Calculated properties

When the etch step (*Si)2(*SiI)SiI + F2(g) → (*Si)2SiIF + *SiIF (F2 breaking the Si-Si dimer bond) on I/Si(100)-(2×1) with I-Si-Si-I dimers (A_cell = 1.18 nm²) is calculated with r²SCAN+rVV10 (remark: a ligand bridges two atoms, which the equation doesn't show; includes the strain of a crowded layer), the Δμ_⊥ per cell (outward positive, post-step minus pre-step surface, any gas product gone) is 0.01 e Å.

We ran HSE06 on O vacancy with added H near the amorphous Al₂O₃/amorphous InGaZnO₄ interface (0.4 Å from interface 2 on the amorphous Al₂O₃ side) (remark: one site in one model; the defect moves or rebonds away from this site; an unsure charge correction; a lower structure may be missing; the passivant doesn't stay bonded at the defect; includes a wider rearrangement of the stack; not checked against measurements) and found that its dissociation energy for release of a free H atom, defect charge q = +2 in both initial and final states is 0.56 eV.

We ran rev-vdW-DF2 on an adatom of Cl on free-standing monolayer WS2 (2H) under 2% biaxial tension (remark: not checked against measurements) and found that its binding energy of the free neutral atom to the sheet (positive if bound) is 0.96 eV.

When a Si atom (bonded to 1 F at 1.67 Å and 2 O at 1.70 to 1.86 Å; bonded to the added F; 1.8 Å into the amorphous SiO2 from the interface) at an O vacancy with added 2 F (charge -2; 0.2 Å into the amorphous SiO2 from the interface) in a stack of monoclinic HfO₂(001)/amorphous SiO₂ stack is calculated with HSE06 ΔSCF (remark: atoms' shifts narrowly missed their lab check; one small model of the interface; atoms move off their sites; the frozen core made Si's shifts 12% too large in test molecules), the Si 2p core-level shift relative to the same atom in the defect-free structure is -3.11 eV.

When the aqueous oxidation of the Si-Si bond of SiF3-SiH3 (a cluster model of silicon) by HO2⁻ (3 further explicit waters, etchant at 1 mol/L, multistep oxidation) is calculated with LC-ωPBE-D3(BJ)/SMD//B3LYP-D4 (remark: this method missed its lab check), the free energy of TS1 with respect to the isolated reactants at 25 °C (Si–O formation with 2 H transfers) is 35.2 kJ/mol, the ΔG of the first intermediate (adduct) vs. separated reactants at 25 °C is -63.7 kJ/mol, the relative free energy ΔG of transition state 2 (Si–O bond making accompanied by 3 H transfers) at 25 °C with the separated reactants taken as zero is 1.0 kJ/mol, the ΔG of the second intermediate vs. separated reactants (adduct, 25 °C) is -28.8 kJ/mol and the Gibbs energy of the third reaction intermediate (adduct) minus the summed Gibbs energies of the individual reactants at 25 °C is -52.3 kJ/mol.

We ran ωB97M-V/SMD//B3LYP-D4 on the aqueous oxidation of the Si-Sb bond of SiH2(OH)-SbH2 (a cluster model of antimony-doped silicon) by peracetic acid (microsolvated by 3 additional H2O, c(etchant) = 1 mol/L, oxidation in multiple steps) (remark: this method missed its lab check; the change with temperature is unreliable) and found that its log10(k_Eyring/s⁻¹) per bond at 80 °C with 1 mol/L etchant is -1.4.

When the reaction W(CH3)Cl5* → WCl5* + CH3* on W(110) is calculated with r²SCAN+rVV10//rev-vdW-DF2 (remark: the same calculation in rev-vdW-DF2 missed its lab check; the path may rise further; the barrier may be far too high, as the path may not begin at the reactant's lowest pose; only an estimate, as no saddle converged), the activation energy (E_a) relative to the adsorbed reactant state is 0.26 eV.

We ran r²SCAN on Ti substituting for Al at the coincidence interface of Al-terminated θ-CuAl2(001) with Ti(0001) (one solute atom per 1.08 nm², matched at 3:15 surface cells, rotated by 15°, Ti strained by 0.1% and -3.6%) (remark: not checked against measurements; an idealized interface, with no sites tried inside the Ti; the partner has distorted; the host has moments that may be an artifact; the interface was relaxed in a higher electronic state; the conductor would break within itself first; the fracture surfaces are metastable) and found that its free surface segregation energy, bulk CuAl₂ substitutional site → CuAl₂ fracture surface (negative when surface-bound) is 0.08 eV.

When dissociation of adsorbed H₂ into 2 adsorbed H on Ru(0001) precovered with 1.9 hexafluoroacetylacetonate per nm² (1.59 nm² cell, hfac: hexafluoroacetylacetonate) is calculated with r²SCAN+rVV10//rev-vdW-DF2 (remark: the same calculation in rev-vdW-DF2 missed its lab check on clean surfaces' barriers), the activation energy (E_a) relative to the adsorbed reactant state is 0.08 eV, the reverse E_a relative to isolated adsorbed products is 0.92 eV and the transition-state energy referenced to the vapour-phase reactant is -0.66 eV.

We ran r²SCAN+rVV10 on a polar o-phase (Pca21) Hf₀.₅Zr₀.₅O₂ (101) film with 8 layers of metal ions and vacuum on both sides (polar axis c, Hf and Zr in alternate planes, with 1 × (3 O replaced by 2 N) on each face per 37 Å² cell, faces named by its polarization as cut) (remark: not checked against measurements; the film left that phase as it relaxed, and what it became depends on the search) and found that its mean cation q_Bader (cation layer 1 from the +P face) is 2.46 e, its mean cation q_Bader (cation layer 2 from the +P face) is 2.58 e, its mean cation q_Bader (cation layer 3 from the +P face) is 2.64 e, its mean cation q_Bader (cation layer 4 from the +P face) is 2.67 e, its mean cation q_Bader (cation layer 5 from the +P face) is 2.67 e and its mean cation q_Bader (cation layer 6 from the +P face) is 2.64 e.

We ran rev-vdW-DF2 on the PH₃/IrO₂(110) adsorption system with a bare substrate (coverage 0.83 per nm², reacted: split into PH2 (on Ir and O) and H (on Ir), 1 P-H bond opened) (remark: the same calculation in r2SCAN+rVV10 missed its lab check; the thin slab distorts; other products may be lower) and found that its E_ads for reactive adsorption from the gas phase (negative if exothermic) is -2.35 eV.

We ran HSE06 on a Mg–H defect pair (Mg(B)–Hᵢ) in BN [No. 216] (lowest-energy configuration for each charge state) (remark: not checked against measurements) and found that its (0/2−) CTL above the VBM is 4.82 eV, its pressure coefficient of the energy separation from the VBM up to the (0/-2) level is 8 meV/GPa and its pressure dependence of the (0/-2) level depth below E_C, d(E_C − E_T)/dP is -5 meV/GPa.

We ran HSE06 on the Ir interstitial (Irᵢ) in beta-Si₃N₄ [No. 176] (-2 charge state, spin 1/2, near-C3h symmetry) (remark: this charge is never the stable one) and found that its integrated spin density summed over all Ir sites is 0.36 electrons, its integrated spin density summed over all N sites is 0.48 electrons and its integrated spin density summed over all Si sites is 0.16 electrons.

When an O atom (bonded to 3 Ga; 2.94 Å from the defect) at an O vacancy (charge +2; the missing O was bonded to 2 Ga; nearest metals Ga at 2.7 Å, Ga at 2.7 Å, Ga at 2.9 Å, Ga at 2.9 Å and Ga at 3.4 Å) in amorphous In-Ga oxide (In:Ga = 1:5) is calculated with HSE06 on r²SCAN geometries (remark: such values missed their lab check; a learned potential made the glass; includes a lasting rearrangement of the glass), the oxygen-17 quadrupolar coupling C_Q is 5.85 MHz.

We ran LAK on r²SCAN geometries on an O atom (bonded to 3 Ga; 3.47 Å from the defect) at interstitial H (charge -1; as a hydroxyl; nearest metals Ga at 2.3 Å, Ga at 2.5 Å, Ga at 2.6 Å, Zn at 2.7 Å and Ga at 2.9 Å) in amorphous Ga-Zn oxide (Ga:Zn = 5:1) (remark: such values missed their lab check; a learned potential made the glass; metals trap two of the electrons) and found that its oxygen-17 quadrupolar coupling C_Q is 4.72 MHz.

When an H atom (of a hydroxyl; nearest O at 0.992 and 1.87 Å; its O has Ga at 2.08 Å (which has 6 O), In at 2.14 Å (5 O), Ga at 2.16 Å (5 O)) at interstitial H (charge +1; as a hydroxyl; nearest metals In at 2.6 Å, Ga at 2.6 Å, Ga at 2.7 Å, In at 2.9 Å and In at 2.9 Å) in amorphous InGaO_x (In/Ga = 3/1) is calculated with HSE06 on r²SCAN geometries (remark: such values missed their lab check, which had only other elements; a learned potential made the glass), the ²H NMR quadrupolar coupling parameter C_Q is 0.216 MHz and the quadrupolar asymmetry is 0.02.

When cleavage of the Si-H bond of SiH-H by NH₂O⁻ in aqueous solution, at an edge of a ten-atom cage cut from bulk Si and H-terminated to mimic a (100) face (3 additional explicit water molecules, 1 M etchant, associative mechanism) is calculated with PBE0-D3(BJ)/SMD//B3LYP-D4 (remark: this method missed its lab check; the change with temperature is unreliable), the log10(k_Eyring/s⁻¹) per bond at 80 °C with 1 mol/L etchant is 1.5.

When the vapor-phase conversion of RhCl₃ and BBr₃ into RhBrCl₂ and BBr₂Cl by exchange of ligands is calculated with PBE0-D3(BJ)//ωB97X-D3(BJ) (remark: not checked against measurements; a ground state's spin is unsure), the ΔH of reaction at 298 K is -36.2 kJ/mol.

When the aqueous oxidation of the Si-Ge bond of Si(GeH3)2(OH)-GeH3 (a cluster model of SiGe) by H2O2 with HCl (3 further explicit waters, etchant at 1 mol/L, its parts already together, multistep oxidation) is calculated with r²SCAN-D4/SMD//B3LYP-D4 (remark: this method missed its lab check; a structure keeps a stray imaginary mode; ωB97M-V's barriers for Ge and SiGe are far above those from measured etch rates), the largest free energy barrier at 25 °C measured from the reactants or any preceding minimum is 77.8 kJ/mol and the base-10 logarithm of the per-bond Eyring rate in s⁻¹ at 25 °C and a pre-associated etchant concentration of 1 mol L⁻¹ is -0.8.

When a metal-ferroelectric-metal stack of (111)-oriented Pca2_1 Hf₀.₅Zr₀.₅O₂ and Pt(111) electrodes at zero bias (6 cation planes thick, ordered alloy, fcc Pt strained to fit the film, abrupt single-domain model, polarization counted from cubic fluorite, with Nb in place of all the outermost cations and 1/2 O added for each outermost cation at its top interface) is calculated with RPBE on r²SCAN+rVV10 geometries (remark: not checked against measurements; an electrode reconstructed), the energy difference between the two polarisation directions (upward minus downward) is 0.53 J/m^2.

We ran HSE06 on Ni on Al's site in α-Al2O3 [R-3c] (charge -2, spin 1/2, about C1 symmetry, nucleus: O with 3 Al at 1.77 to 1.87 Å and 1 Ni at 2.00 Å, 2.0 Å from the atom with the most spin) and found that its isotropic hyperfine parameter a for ¹⁷O is -6.12 MHz, its electron–nuclear dipolar coupling constant T for ¹⁷O (A∥ = A_iso + 2T) is -2.10 MHz, its oxygen-17 quadrupole coupling constant (QCC) is 2.19 MHz, its η_EFG is 0.75, its Voronoi spin population of the atom is 0.004 electrons and its local s-channel spin population (PAW-sphere projection) is 0.001 electrons.

We ran binary-encounter-Bethe (BEB) theory on G0W0 levels//ωB97X-D3(BJ) on gaseous GeMe2(OMe)2 (name: dimethoxydimethylgermane) (remark: this method missed its lab check) and found that its peak electron-impact TICS is 19.3 Å².

We ran TASK on interstitial O near the interface of amorphous HfO2 on monolayer WS2 (3.7 Å into the amorphous HfO2 from interface 2, bonded to 2 Hf at charge 0, bonded to 4 Hf at charge -2) (remark: one site in one model; includes a wider rearrangement of the stack; the defect moves or rebonds away from this site; its depth differs with its charge; the same calculation in HSE06 missed its lab check) and found that its defect level (0/-2) above the valence band edge of monolayer WS₂ is 0.40 eV.

We ran HSE06 on r²SCAN geometries on an O atom (bonded to 2 In and 2 Zn; 2.83 Å from the defect) at an O vacancy (charge 0; the missing O was bonded to 2 In and 1 Zn; nearest metals Zn at 1.2 Å, In at 1.9 Å, In at 2.1 Å, Zn at 3.2 Å and Zn at 3.4 Å) in amorphous InZnO_x (In/Zn = 1/3) (remark: such values missed their lab check; a learned potential made the glass) and found that its oxygen-17 quadrupolar coupling C_Q is 4.32 MHz.

We ran r²SCAN on bulk ZnO (P63mc) in which arsenic occupies 2.78% of the zinc positions (impurity density 1.2×10²¹ cm⁻³) (neutral-dopant supercell, cell held at the pristine r2SCAN lattice, mirror-only site symmetry, spin-orbit coupling omitted) (remark: not checked against measurements; another form is close in energy, and other methods may prefer it) and found that its calculated mean in-gap impurity-band position ⟨E_IB⟩ − E_VBM is 0.34 eV, its calculated in-gap impurity band minimum (energy above the VBM) is 0.11 eV, its calculated upper edge of the in-gap impurity band relative to the VBM is 0.44 eV, its in-gap impurity band filling is 100 %, its proportion of the impurity-induced gap states residing on arsenic is 12 % and its projection of the in-gap impurity band onto the atoms adjacent to As is 62 %.

When a Nb–Sr defect pair (Nb(Zr)–Sr(Zr)) in monoclinic ZrO₂ [No. 14] (charge 0, spin 1/2, about C1 symmetry, nucleus: Zr with 7 O at 2.03 to 2.48 Å, 2.04 Å from the atom with the most spin) is calculated with r²SCAN on HSE06 geometries (remark: this charge is never the stable one; the isotropic part lacks core polarization; in a test radical the isotropic part was over 25% off the all-electron value), the Zr-91 spin-dipolar hyperfine constant A_dip (A∥ = A_iso + 2A_dip) is 0.70 MHz.

We ran PBEsol on diffusion of the O vacancy along the Σ5 (310)[001] symmetric tilt grain boundary in rock-salt MgO (Q = 0) (remark: the same calculation in r2SCAN missed its lab check; not relaxed in its magnetic state) and found that its migration activation energy E_a,m parallel to [001] is 2.65 eV, its migration activation energy E_a,m parallel to [1-30] is 2.95 eV, its migration barrier along the easiest direction, referenced to bulk is -1.59 eV and its migration barrier in the easiest direction minus the bulk's, plus the segregation energy is -2.20 eV.

We ran HSE06 on r²SCAN+rVV10 geometries on a bilayer of SnSSe (S-Sn-Se from the bottom) on SnSSe (Se-Sn-S from the bottom) in AcB CaB stacking (registry given bottom first, anions in caps) (remark: not checked against measurements) and found that its calculated E_gap is 1.62 eV.

We ran RPBE on r²SCAN+rVV10 geometries on a wurtzite-type Al₀.₈₆Sc₀.₁₄N(0001) capacitor with N-terminated TaN(111) electrodes at zero bias (ferroelectric: 8 cation layers, single domain, ordering: zigzag minority-cation chains, electrodes: rock-salt TaN strained to the ferroelectric, interfaces: abrupt) (remark: the same calculation in HSE06 missed its lab check; an electrode reconstructed) and found that its electron injection barrier at the electrode from which the polarization points away is 2.16 eV, its n-type SBH (polarization into the interface) is 2.08 eV, its hole barrier Φ_h at the interface with negative bound polarization charge is 1.33 eV and its Schottky barrier for holes Φ_Bp (P toward the contact) is 1.41 eV.

When an ordered monolayer of the sulfonic acid C12H26O3S (R-SO3H → RSO3* + ½ H2, R = dodecyl) on (111) face of bare platinum (3.75 × 10¹⁴ molecules/cm², 1 per cell) is calculated with r²SCAN+rVV10 on rev-vdW-DF2 geometries (remark: this kind of calculation missed its lab check; such changes were mostly too negative), the work function shift relative to the uncoated surface is -0.17 eV.

When a Mg–vacancy defect pair (Mg(Sc)–V(Sc)) in cubic Sc₂O₃ (lowest-energy configuration for each charge state) is calculated with r²SCAN (remark: not checked against measurements), the relaxation volume ΔV_rel of the -1 charge state, Fermi energy at the valence band edge is 1.7 Å^3 and the relaxation volume in charge state -1 with the Fermi level at the conduction band minimum is 0.3 Å^3.

When the gas-phase oxidative addition of Si₂H₆ to CoCl₂ to form Co(SiH₃)₂Cl₂ is calculated with PBE0-D3(BJ)//ωB97X-D3(BJ) (remark: the same calculation in ωB97M-V missed its lab check on transition metals' reaction enthalpies; a species has a lower, rearranged form; the bond is only partly broken in the product; a species is a high-lying doublet, not what would really form), the ΔH of reaction at 298 K is 50.2 kJ/mol.